Calculated properties

Crystal, System, Method, Remark, Result
"monolayer MgCl2 on monolayer ZrS2 (parallel, AbC AbC → AbC BcA sliding)", "sites lettered from the bottom, anions in capitals, strained to a common lattice", r2SCAN+rVV10, not checked against measurements, sliding barrier (out of AbC AbC stacking) 14.69 meV per unit cell; sliding barrier per area (out of AbC AbC stacking) 1.271 meV/Å²; sliding barrier (out of AbC BcA stacking) 7.44 meV per unit cell; peak interlayer shear stress (out of AbC AbC stacking) 280 MPa
"two-layer WSSe stack with atomic planes Se, W, S, S, W, Se from bottom to top, under interlayer sliding from AbA BcB into AbA CaC stacking", "under a vertical pressure of 1 GPa, sites lettered from the bottom, anions in capitals", optB86b-vdW, not checked against measurements; sensitive to the choice of valence shells, sliding barrier 22.17 meV per unit cell; sliding barrier per area 2.452 meV/Å²; peak interlayer shear stress 664 MPa